{"compound": "CaTi2WO8", "space_group": "C2/m", "method": "HISS", "computed bandgap energy [eV]": 4.24}
{"compound": "orthorhombic PdYMg2", "space_group": "Cmcm", "method": "HSE06", "computed bandgap energy [eV]": 0.00}
{"compound": "orthorhombic CuAu3", "space_group": "Pmmn", "system": "(100) surface plane, 11.6 Å film", "method": "TASK", "computed bandgap energy [eV]": 0.00, "measured": "bulk CuAu3 (ordered L1_2, Pm-3m): band gap 0 eV (metallic, no gap)"}
{"compound": "rhombohedral ScYN2", "space_group": "R-3m", "method": "r2SCAN+SOC", "computed bandgap energy [eV]": 0.40}
{"compound": "triclinic Bi8S9O3", "space_group": "P1", "method": "HSE06", "computed bandgap energy [eV]": 1.99}
{"compound": "orthorhombic Sn2In3Au3", "space_group": "Pmm2", "method": "EV93", "computed bandgap energy [eV]": 0.00}
{"compound": "monoclinic Ir8RuFe2", "space_group": "C2/m", "method": "HSE06", "remark": "not the ground state", "computed bandgap energy [eV]": 0.00}
{"compound": "trigonal Co2ZrP2", "space_group": "P-3m1", "system": "(11-20) surface plane, 7.3 Å film", "method": "MS-PBEl", "computed bandgap energy [eV]": 0.00}
{"compound": "orthorhombic VAl2O5", "space_group": "Cmcm", "method": "PBEsol+DMFT", "computed bandgap energy [eV]": 0.47}
{"compound": "tetragonal Zn2BeMgO4", "space_group": "I-42m", "method": "HSE06", "computed bandgap energy [eV]": 3.96}
{"compound": "monoclinic GaAl3PAs3", "space_group": "Cm", "method": "PBEsol", "computed bandgap energy [eV]": 1.18}
{"compound": "tetragonal NiMn3", "space_group": "I4/mmm", "system": "(100) surface plane, 3.5 Å film", "method": "AM05", "computed bandgap energy [eV]": 0.00}